formula  space group  case  method  remark  result
In5As3S3  Pm  antimony-for-sulfur substitution (Sb_S) (2-fold site), 1-in-9 replacement  PBEsol+D3(BJ)  -  calculated electronic gap between occupied and empty levels 0.000 eV
ordered GaP0.25Sb0.75  R3m  silicon-for-antimony substitution (Si_Sb) (site 2 of 3), 1-in-12 replacement  DFT (PBEsol)  -  energy of substitution 0.43 eV
W3VS5Se3  P3m1  neutral antisite sulfur on the selenium sublattice (S_Se) (site 3 of 3), 36-atom simulation cell, with respect to the elemental phases  r2SCAN+D3(BJ)  -  defect formation energy -0.65 eV
In2AlP3  C222  neutral missing phosphorus atom (V_P) (next to 1 Al and 3 In), 24-atom simulation cell, with respect to the elemental phases  HSE06 hybrid DFT  doubtful: it includes the strain energy of another functional's geometry  defect formation energy 3.19 eV
ordered Rb0.5K0.5N2  C2/m  (010) facet, d_slab = 8.9 Å  SOGGA  -  workfunction 1.27 eV
ordered Mg6AgAl0.5Ga0.5  Cmmm  -  PET-OMat-S (machine-learned potential)  -  transverse wave speed c_T in a polycrystalline solid 2.330 km s⁻¹; elastic Debye temperature θ_D 281.5 K
Ti5Ni5Ge6  Pm  neutral antisite titanium on the nickel sublattice (Ti_Ni) (site 4 of 4), 32-atom host supercell  DFT-LDA  -  mean density of states in a window of roughly ±0.4 eV centred on E_F 0.756 states/eV per atom
Hf5VRu4  P4/mmm  -  PET-OMat-S (machine-learned potential)  not the ground state  compression modulus 171 GPa
CaZrAs2O8  C2/m  -  r2SCAN meta-GGA  doubtful  hole effective mass (harmonic mean over directions) 2.424 mₑ
TlHfS2Cl  P2_1/m  (100) facet, d_slab = 16.0 Å  MS1  -  ionisation energy 5.88 eV
Be2Zn3SSe4  Cm  neutral S interstitial, 30-atom cell  HSE06 hybrid DFT  -  calculated widest DOS gap near the Fermi level E_F 3.357 eV; calculated electronic gap between occupied and empty levels 3.357 eV
TiCu3Al2  P6_3/mmc  indium-for-aluminum substitution (In_Al), 1-in-12 replacement  SevenNet-0 (machine-learned potential)  -  energy of substitution 0.74 eV
Cd2GeAs4  Pnma  molybdenum-for-cadmium substitution (Mo_Cd), 1-in-8 replacement  PBEsol+SOC  doubtful: the moment doesn't fit the electron count, so bands are partly filled on this k-mesh  net spin magnetisation per cell 1.278 μ_B; largest local spin magnetic moment μ_spin 0.950 μ_B; magnitude of the largest atomic orbital magnetic moment 0.010 μ_B
ordered Sn0.6Si0.2Ge0.2  Imm2  -  N12  -  calculated band gap 0.00 eV
Cs2Tl3Cl5  C2/m  (010) facet, d_slab = 6.8 Å  DFT (PBEsol)  -  ionisation energy 4.72 eV
H2MnOCl2  Pnma  -  HSE06 hybrid DFT  -  magnetic moment per atom 0.83 μB/atom
ordered Sn0.125Ge0.875  Pm  -  DFT (PBEsol)  -  mean density of states in a window of roughly ±0.4 eV centred on E_F 0.077 states/eV per atom
MgRh3In2  P-3m1  (10-10) facet, d_slab = 15.5 Å  DFT-LDA  doubtful: it includes the strain energy of another functional's geometry  surface energy σ 2.22 J m-2
Sc3Pd2AlGa3  P-6  -  HSE06 hybrid DFT  -  mean density of states in a window of roughly ±0.4 eV centred on E_F 0.280 states/eV per atom
NaHF2  Pnnm  (001) facet, d_slab = 8.6 Å  GW (G₀W₀@r2SCAN)  doubtful  calculated band gap 11.75 eV
La2RuAlO6  R-3  (11-20) surface, 11.1 Å film  r2SCAN meta-GGA  -  ionisation energy 4.33 eV
MgCo6Zn6  C2/m  Rh substituting for Co (site 1 of 2), 1 in 12  r2SCAN meta-GGA  -  mean density of states in a window of roughly ±0.4 eV centred on E_F 0.449 states/eV per atom; spin polarisation near the Fermi level -29.44 %; net spin magnetisation per cell 16.57 μ_B; largest local spin magnetic moment μ_spin 1.619 μ_B
Mn4Fe3CoAl4  I4mm  -  DFT (PBEsol)  -  mean density of states in a window of roughly ±0.4 eV centred on E_F 0.863 states/eV per atom; spin polarisation near the Fermi level 7.90 %; polycrystalline shear modulus in the Voigt-Reuss-Hill approximation 116.2 GPa; modulus of elasticity (Hill average) 289.9 GPa; ω_max(Γ) of the simulation cell 388.6 cm^-1; largest local spin magnetic moment μ_spin 1.950 μ_B
Ca3InN3  P6_3/m  (0001) facet, d_slab = 7.5 Å  HSE06 hybrid DFT  -  calculated direct band gap 1.921 eV
škáchaite (CaCoC2O6)  -  neutral missing cobalt atom (V_Co), 40-atom host supercell  HSE06 hybrid DFT  doubtful: the result may have an error that comes from the set-up or the analysis  calculated widest DOS gap near the Fermi level E_F 2.034 eV
RbNiInCl6  P312  (11-20) facet, d_slab = 12.7 Å  DFT (PBEsol)  -  magnetic moment per atom 0.22 μB/atom
ordered PdSe0.5S1.5  P2_1  (100) facet, d_slab = 17.3 Å  HSE06 hybrid DFT  -  calculated direct band gap 1.611 eV
Sc3ZrSn2N2  P3m1  niobium-for-zirconium substitution (Nb_Zr), 1-in-4 replacement  HSE06 hybrid DFT  -  mean density of states in a window of roughly ±0.4 eV centred on E_F 0.300 states/eV per atom
ZrTa7Al4C4  Cm  -  DFT (PBEsol)  -  atomic volume 14.4 Å^3/atom
Ge3Si2C  Cm  -  r2SCAN meta-GGA  -  mean density of states in a window of roughly ±0.4 eV centred on E_F 0.067 states/eV per atom
ordered AlP0.5As0.5  P1  neutral missing phosphorus atom (V_P) (site 3 of 4), 32-atom host supercell  DFT (PBEsol)  doubtful: it relaxed to a cell whose proportions differ from the given one's by over 8%  net spin magnetisation per cell 0.570 μ_B; largest local spin magnetic moment μ_spin 0.033 μ_B
Ca4LaSe5  I4/mmm  (110) surface, 8.9 Å film  HSE06 hybrid DFT  -  workfunction 2.27 eV